Formula  Space group  Case  measured  Functional  Remark  VBM depth below vacuum [eV]
YOI  P4/nmm  sheet, 3-layer  -  HSE06@PBE  -  6.85
Ga2PSb  R3m  (11-20)-oriented surface, slab thickness = 4.1 Å  -  PBE+D4  -  5.19
In3NPAs  P3m1  (11-20) surface, 4.0 Å film  -  GGA-PBE  -  5.43
Al5P3Sb2  I-4m2  (100)-oriented surface, slab thickness = 8.1 Å  -  GGA-PBEsol  -  4.92
lonsdaleite (C)  P6_3/mmc  (0001)-oriented surface, 10.4-Å-thick slab passivated with hydrogen  -  GGA-PBEsol  -  3.24
HfSiO4  Pmn2_1  (100)-oriented surface, slab thickness = 6.0 Å  -  GGA-PBEsol  -  7.15
In2NP  P3m1  (11-20)-oriented surface, slab thickness = 5.7 Å  -  PBE+D3(BJ)  -  5.18
Na3AlGeSe  Ima2  (010)-oriented surface, slab thickness = 20.6 Å  -  HSE06@PBE  -  2.86
BiSbSTe2  -  sheet  -  r²SCAN  -  5.37
Mg3Zn2O5  Immm  (001)-oriented surface, slab thickness = 22.5 Å  -  PBE+D3(BJ)  -  4.26
MgGeO3  C2/m  (100)-oriented surface, slab thickness = 11.6 Å  -  HSE06@PBE  -  8.19
ZnSiN2  P3m1  (11-20)-oriented surface, slab thickness = 4.6 Å  -  GGA-PBEsol  -  5.66
HfTiO4  P2_1  (001)-oriented surface, slab thickness = 10.1 Å  -  GGA-PBEsol  -  4.46
W2Se3S  Cm  sheet, 2-layer  -  PBE+D3(BJ)  doubtful  5.00
BiSbTe3  R3m  sheet, 3-layer  -  RPBE+D3  doubtful  4.44
CsTlClI  P4mm  (110)-oriented surface, slab thickness = 10.2 Å  -  DFT-LDA  -  5.11
InGa2As2Bi  P3m1  (11-20)-oriented surface, slab thickness = 6.4 Å  -  GGA-PBE  -  4.71
LiZnN  F-43m  (110) surface, 5.2 Å film  -  GGA-PBEsol  -  4.06
CoAlO3  R-3  (11-20) surface, 9.6 Å film  -  PBE+U  -  6.26
Na3I2Br  P-6m2  (11-20) surface, 8.6 Å film  -  GGA-PBEsol  -  6.20
LiI  Fm-3m  (110) surface, 8.4 Å film  LiI (Fm-3m): ionisation energy = 7.3 eV (photoemission threshold)  RPBE  -  5.87
Cd5STe4  R3m  (11-20)-oriented surface, slab thickness = 6.9 Å  -  GGA-PBE  -  5.41
BPS4  I-4  (100)-oriented surface, slab thickness = 5.3 Å  -  DFT-LDA  -  5.72
GeSiO4  Pmn21  (100) surface, 7.0 Å film  -  PBE0@PBE  -  8.73